DFT results

Calculations on the band of the bend of OH bonded to Ga (mixed with the bend of OH bonded to two Zn; one mode per cell) at the reacting site after the step O-H* + O-ZnEt* → (O)2Zn* + C2H6 (earlier: ZnEt2 binds at O-H and loses Et as C2H6) on amorphous InGaZnO4 with 6.9 OH per nm² (1.2 nm² cell) with r2SCAN+rVV10 (remark: such values missed their lab check in r2SCAN+rVV10; one small patch, and a learned potential made the glass; the product may have lower forms) yield a harmonic frequency of 825 cm⁻¹.

Calculations on an O atom (neighbours Ga at 1.83 Å (which has 4 O), Ga at 1.89 Å (5 O), Ga at 2.14 Å (5 O); 1.59 Å from the defect) at an O vacancy (charge +2; the missing O was bonded to 3 Ga; nearest metals Ga at 1.4 Å, Ga at 2.0 Å, Ga at 2.3 Å, Ga at 2.7 Å and Ga at 3.3 Å) in Ga$_{2}$O$_{3}$ with an amorphous structure with r2SCAN with a full core hole (remark: such values missed their lab check; a learned potential made the glass) yield an O K-edge onset energy relative to that of the same atom in the defect-free cell of -0.97 eV and an O K-edge absorption centroid shift relative to the same atom without the defect of -0.03 eV.

Calculations on the reaction Mo((CH$_{3}$)$_{3}$CN)2(N(CH$_{3}$)$_{2}$)2* → Mo((CH$_{3}$)$_{3}$CN)(N(CH$_{3}$)$_{2}$)2* + (CH$_{3}$)$_{3}$CN* on Mo(110) precovered with 14.3 Zn per nm² (A = 1.75 nm²) with RPBE//rev-vdW-DF2 yield an E$_{TS}$ − E(gas-phase reactant) of 4.14 eV.

Calculations on Al$_{2}$MgO$_{4}$ (Fd$\bar{3}$m) (spinel-type structure, tensile loading in the [100] direction, remaining stresses relaxed to zero) with HSE06 on r2SCAN geometries (remark: past the first instability in r2SCAN; on a coarse k-mesh that may miss the band edges) yield a band gap at the r2SCAN maximum stress of 5.90 eV.

Calculations on the removal of one surface atom as SiI4(g) on I/Si(100), coverage 8.5 I nm⁻², adsorbed on the clean p(2×2) buckled-dimer reconstruction (cell area 1.18 nm²) with HSE06//r2SCAN+rVV10 (remark: not checked against measurements; a rebuilt layer, which a real surface needn't reach; an upper bound) yield a lowest removal energy found among the sites, with any ligands supplied by the surface of 0.38 eV.

Calculations on P$_{\mathrm{O}}$ in rutile GeO$_{2}$ with DFT-HSE06 (remark: an unsure finite-size correction; the host's gap may be too narrow; not checked against measurements) yield a (5+/7+) transition level above the valence band of 1.03 eV and a (5+/7+) transition level below the conduction band of 2.75 eV.

With HSE06 on r2SCAN geometries, we obtain for a Ga atom (bonded to 4 O; 3.11 Å from the defect) at interstitial H (charge -1; as H on metal; nearest metals Ga at 1.5 Å, In at 2.5 Å, Ga at 2.6 Å, Ga at 3.1 Å and In at 3.4 Å) in amorphous In-Ga oxide (In:Ga = 2:1) (remark: such values missed their lab check; a learned potential made the glass; usually not the lowest form at this charge; includes a lasting rearrangement of the glass) a ⁷¹Ga quadrupole coupling C_Q (eQV_zz/h) of 15.1 MHz.

With TASK, we obtain for oxygen vacancy near the interface of germanium (111) with GeO$_{2}$ (within a-GeO$_{2}$, 1.4 Å beyond interface 1, first shell of 2 Ge) (remark: one site in one model; not converged with the cell's size; the same calculation in HSE06 missed its lab check) a spacing of the (q/q−1) and (q+1/q) charge transition levels, U_eff = ε(q/q−1) − ε(q+1/q), at q = +1 of -1.29 eV.

With DFT-r2SCAN, we obtain for a Zn atom (bonded to 4 O; 2.63 Å from the defect) at interstitial H (charge -1; as H on metal; nearest metals Zn at 1.6 Å, In at 2.2 Å, Zn at 2.6 Å, Ga at 2.7 Å and Ga at 3.1 Å) in amorphous In-Ga-Zn oxide (In:Ga:Zn = 1:3:6) (remark: such values missed their lab check; a learned potential made the glass; usually not the lowest form at this charge; includes a lasting rearrangement of the glass) a ⁶⁷Zn quadrupolar coupling constant C_Q of -23.8 MHz and a quadrupole asymmetry parameter η of 0.50.

With DFT-r2SCAN, we obtain for a Ga atom (bonded to 4 O; to 5 O without the defect; 2.54 Å from the defect) at interstitial H (charge -1; as a hydroxyl; nearest metals Ga at 2.4 Å, Ga at 2.5 Å, Ga at 2.6 Å, Ga at 3.1 Å and Ga at 3.2 Å) in non-crystalline Ga-Zn oxide of metal composition Ga:Zn = 5:1 (remark: such values missed their lab check; a learned potential made the glass; metals trap two of the electrons; includes a lasting rearrangement of the glass) a ⁷¹Ga quadrupole coupling C_Q (eQV_zz/h) of 25.0 MHz and a quadrupole asymmetry parameter η of 0.43.

Calculations on randomly distributed substitutional Mo on Cu sites in Cu (Fm$\bar{3}$m) (concentration of 2.9 per 100 lattice sites, magnetic moments initialized parallel) with DFT-PBEsol (remark: relaxed without spin) yield a site-averaged absolute magnetic moment of 0.00 μ_B and a largest local magnetic moment magnitude of 0.00 μ_B.

Calculations on Nb-substituted Al site in an a-Al$_{2}$O$_{3}$ stack with TiN(001) electrodes on both sides and 5.2 more O per square nanometre (interface #1, 2.2 Å from the electrode's outermost atomic layer, first shell of 1 N and 5 O, 8.6×10¹³/cm²) with DFT-r2SCAN (remark: one site in one model) yield a number of electrons transferred from the defect to the electrode (Bader) of 0.66, a minimum bond length at the Nb atom (Nb–O bond) of 1.910 Å and a charge state of the Nb atom by Bader charge partitioning of 2.78 e.

With DFT-r2SCAN, we obtain for Fe-substituted wurtzite AlN (8.33% cation-site substitution) (stress-free, Al$_{44}$Fe$_{4}$N$_{48}$ SQS supercell, one configuration) (remark: the same calculation in r2SCAN+rVV10 missed its lab check) a k_t² of 5.8 %.

With LAK on r2SCAN+rVV10 geometries, we obtain for F-doped 2H-WSe$_{2}$ (P63/mmc, 6.25% of Se sites substituted, 2.0×10²¹ cm⁻³) (bulk layered material, dopants in the neutral charge state, periodically repeated, pristine-host r2SCAN+rVV10 cell, Cs (m) point symmetry at the dopant site, without SOC) (remark: not checked against measurements; another form is close in energy, and other methods may prefer it) a doping-induced valence band edge shift (aligned at the host cores) of -0.038 eV, a retained spectral weight at the valence band maximum (VBM) of 95 %, a projection of the VBM state onto F of 0.6 %, a VBM exchange splitting ΔE$_{ex}$ (minority − majority) of 0.053 eV, a CBM energy of the doped crystal relative to the pristine CBM, after alignment at the host cores of 0.014 eV and a spectral weight P$_{Km}$(k) of the conduction band edge state of 64 %.

With PBEsol on r2SCAN+rVV10 geometries, we obtain for a shorted capacitor of wurtzite Al0.67Sc0.33N (0001) on Pt(111) and under Nb-ended NbN(111) (8 cation planes thick, ordered alloy with zigzag chains of the rarer cation, fcc Pt and rock-salt NbN strained to fit the film, abrupt single-domain model, polarized toward the top interface) (remark: the same calculation in HSE06 missed its lab check; the top electrode is strained by up to 5.0%; a band edge is near the Fermi level in r2SCAN+rVV10, so carriers may spill into the film) an n-type Schottky barrier with polarisation pointing away from the interface of 1.30 eV, an electron barrier height for polarization directed toward the interface of 0.06 eV, a Schottky barrier for holes Φ$_{Bp}$ (P away from the contact) of 1.11 eV and a hole injection barrier at the electrode to which the polarization points of 2.36 eV.

With r2SCAN ΔSCF, we obtain for a Ti atom (bonded to 4 N at 2.02 to 2.10 Å and 1 O at 2.35 Å; 2.2 Å from the defect's centre; in the electrode's outer plane) at an N vacancy (in the electrode's outer plane) in a stack of m-phase HfO$_{2}$(010) film between TiN(001) contacts (remark: atoms' shifts narrowly missed their lab check; one small model of the interface; the stack has a lower, rebuilt form) a defect-induced shift in the Ti 2p binding energy of the same atom of -0.28 eV.

Calculations on the aqueous-phase oxidation of the Si-H bond of an edge Si(OH)-H unit of a Si₁₀ cage cut from crystalline silicon and terminated with H, as on Si(100), by NH$_{3}$-containing H$_{2}$O$_{2}$ (multi-step oxidation pathway, 3 extra explicit waters, 1 mol L⁻¹ pre-associated etchant) with PBE0-D3(BJ)/SMD//B3LYP-D4 (remark: this method missed its lab check; the change with temperature is unreliable) yield a log10 k (Eyring, per bond, k in s⁻¹, 80 °C, 1 M preassociated etchant) of 1.4.

With ωB97M-V/SMD//B3LYP-D4, we obtain for the aqueous reaction Si(NHSiH$_{3}$)(NH$_{2}$)$_{2}$-NH$_{2}$ + F⁻ + NH$_{4}$⁺ (Si–N cleavage, silicon nitride cluster model) (3 additional explicit water molecules, 1 M preassociated etchant, associative pathway) (remark: this method missed its lab check; ωB97M-V's Si-N barriers are far below those from measured etch rates) a gas-phase electronic contribution to the activation free energy at 25 °C of -46.8 kJ mol⁻¹, a ΔΔG‡_solv (continuum model, 25 °C) of 25.9 kJ mol⁻¹, a ΔZPVE term in ΔG‡ (25 °C) of 8.1 kJ mol⁻¹, a thermal enthalpy contribution to ΔG‡ at 25 °C of 2.0 kJ mol⁻¹ and an activation entropy term −TΔS‡ at 25 °C of 46.9 kJ mol⁻¹.

With r2SCAN + transition-state theory with a kT/h prefactor, we obtain for oxygen vacancy near the interface of (0001)-oriented GaN with Al$_{2}$O$_{3}$ (4.8 Å into the amorphous Al2O3 from interface 1, the Ga face, (0001), of GaN against Al2O3, total charge +2, reaction: H in the O vacancy + H on a nearby anion → the vacancy + H2) (remark: one path at one site in one model; not checked against measurements) a decadic logarithm of the forward rate constant in 1/s, corrected for zero-point energy, at 125 °C of 1.9, a decadic logarithm of the forward rate constant in 1/s, corrected for zero-point energy, at 400 °C of 6.6, a log10 of the ZPE-corrected reverse rate constant in s⁻¹ at 125 °C of 10.4 and a log10 of the ZPE-corrected reverse rate constant in s⁻¹ at 400 °C of 11.7.

Calculations on Si on B's site next to a vacancy of N in h-BN (P63/mmc) (at the measured lattice, charge +2) with DFT-r2SCAN (remark: the vacancy's electrons may be shared out unevenly) yield an avg. Bader charge (2 B sites, 1.9 Å from defect center) of 1.83 e, an avg. Bader charge (2 N sites, 2.1 Å from defect center) of -2.23 e, a Bader effective charge of an individual N atom at a distance of 2.5 Å from the defect center of -2.26 e, an avg. Bader charge (2 N sites, 2.6 Å from defect center) of -2.21 e, an avg. Bader charge (2 B sites, 2.7 Å from defect center) of 2.23 e and a Bader effective charge of an individual B atom at a distance of 2.8 Å from the defect center of 2.21 e.

Calculations on an O atom (bonded to 1 In and 3 Ga; 2.70 Å from the defect) at interstitial H (charge +1; as a hydroxyl; nearest metals Ga at 2.5 Å, In at 2.6 Å, Ga at 2.6 Å, In at 2.6 Å and Ga at 2.7 Å) in non-crystalline In-Ga oxide of metal composition In:Ga = 1:5 with DFT-r2SCAN (remark: not checked against measurements; a learned potential made the glass; without the cell's charged background, about 0.2 eV higher per unit of positive charge; with the core hole its sign may differ) yield a ΔE$_{B}$(O 1s, initial state) with respect to the pristine-film O average of 0.88 eV and an O 1s binding energy shift without final-state effects, relative to the same atom in the absence of the defect of 0.07 eV.

With PBEsol on rescaled r2SCAN geometries, we obtain for a pair of substitutional manganese (replacing copper) and interstitial carbon atoms in Al$_{2}$Cu (I4/mcm) (θ phase, supercell of 96 sites, pair separation 5.69 Å, no common host neighbour, C coordinated by 4 Al) (remark: not checked against measurements; the functionals find different magnetic states; may not be converged with the k-mesh) a binding energy (positive for attraction) of -0.019 eV.

With ωB97X-D3(BJ), we obtain for gaseous Ir(SiClF2)(CO)3 a μ$_{tot}$ of 4.12 D.

With DFT-r2SCAN, we obtain for Cr on Ru's site at the intrinsic stacking fault on (111) in Ru (Fm-3m) (remark: not checked against measurements) a segregation energy at the site closest to the fault plane (negative = bound) of 0.019 eV and a minimum segregation energy among sites near the fault, negative if attractive of -0.037 eV.